Computed values

When Hf2PbC (P63/mmc) ((10-10) top surface, current in that plane and perpendicular to [-12-10], single crystal with fully diffuse surfaces) is calculated with r²SCAN + a Boltzmann size-effect model (remark: not checked against measurements; its bulk resistivity comes from a calculation that missed its lab check), the 295 K resistivity of a 5 nm-thick film is 88.3 μΩ cm, the 295 K resistivity of a 10 nm-thick film is 71.3 μΩ cm and the 295 K resistivity of a 20 nm-thick film is 61.7 μΩ cm.
When interstitial H in amorphous In-Ga-Zn oxide (In:Ga:Zn = 2:1:1) is calculated with HSE06 (relaxed in HSE06) (remark: a learned potential made the glass; not checked against measurements; the RPA puts such levels lower in energy), the intersite standard deviation of the (+1/-1) level position (hydride centres only in the -1 state) is 0.17 eV.
We ran a mean-field microkinetic model on optB88-vdW//rev-vdW-DF2 (worse than guessing on published processes) on thermal atomic layer deposition of rhodium on Rh(111) from alternating pulses of Rh(hfac)(CO)2 and H2 (doses: 10 Pa for 2 s then 100 Pa for 10 s, with 5 s purges, hfac: hexafluoroacetylacetonate) (remark: this model missed its lab check; the model has no sink for the precursor's carbon, so any that stays limits growth; no sign that the precursor is stable) and found that its maximum deposition temperature within the ALD window, scanned from 50 to 400 °C is 400 °C.
We ran DFT (r2SCAN) on Ag at the Σ5 symmetric tilt grain boundary on the (210) plane with [001] tilt axis in fcc Ir (most stable site, solute coverage of 1 atom per 0.83 nm²) and found that its nearest Ir neighbor distance of the Ag solute is 2.85 Å, its net atomic charge of the Ag solute (Bader) is 0.22 e and its Voronoi cell volume of the Ag solute is 17.7 Å³.
When a C atom (in C8H24N4Ta; bonded to 3 H and N; one of 8 alike) of the adsorbed product of the step Ta(NMe2)5 → Ta(NMe2)4* + NMe2* on bare, unpassivated amorphous InGaZnO4 (coverage 0.86 × 10¹⁴ cm⁻²) is calculated with r²SCAN ΔSCF on r²SCAN+rVV10 geometries (remark: not checked against measurements; one small patch, and a learned potential made the glass; the product may have lower forms), the core-level C 1s binding-energy shift (relative to C bonded to 3 H and N in gaseous Ta(NMe2)5) is 0.48 eV, the initial-state part of the C 1s shift (relative to C bonded to 3 H and N in gaseous Ta(NMe2)5) is 1.63 eV and the final-state (screening) part of the C 1s shift (relative to C bonded to 3 H and N in gaseous Ta(NMe2)5) is -1.15 eV.
When an O atom (neighbours In at 2.13 Å (which has 4 O), In at 2.14 Å (5 O), In at 2.20 Å (6 O), In at 2.23 Å (6 O); 3.53 Å from the defect) at an O vacancy holding one H (charge 0; as H on metal; the missing O was bonded to 2 In and 1 Zn; nearest metals In at 2.0 Å, In at 2.0 Å, Zn at 3.0 Å, Zn at 3.3 Å and In at 3.7 Å) in amorphous ternary oxide containing indium and zinc in a mole ratio of 2 to 1 is calculated with DFT (r2SCAN) (remark: not checked against measurements; a learned potential made the glass; it may ionize in a larger cell; this form is never the stable one in HSE06), the A_iso(¹⁷O) is -43.7 MHz, the principal ¹⁷O hyperfine coupling constant of smallest magnitude is -33.5 MHz, the ¹⁷O HFC tensor principal value of intermediate magnitude is -33.7 MHz and the largest-magnitude principal value of the ¹⁷O hyperfine tensor is -63.8 MHz.
When Hf on Mo's site in free-standing monolayer 2H-MoS2 is calculated with rev-vdW-DF2 (remark: a lower bound, as the guest's own compounds aren't counted; not checked against measurements), the Mo-rich formation energy for charge state q = 0, with hafnium supplied from its hcp metal is -0.13 eV and the S-rich formation energy for charge state q = 0, with hafnium supplied from its hcp metal is -2.80 eV.
When a C_{O} center in monoclinic ZrO2 (charge +1, spin 1/2, on the O site with 3 Zr at a mean 2.09 Å, about C1 symmetry, nucleus: Zr with 7 O at 2.04 to 2.31 Å, 3.22 Å from the atom with the most spin) is calculated with DD-PBE0 on HSE06 geometries (remark: this charge is never the stable one; the isotropic part is numerically unsure by about 3 MHz; the isotropic part lacks core polarization), the isotropic component of the ⁹¹Zr hyperfine tensor is -12.1 MHz.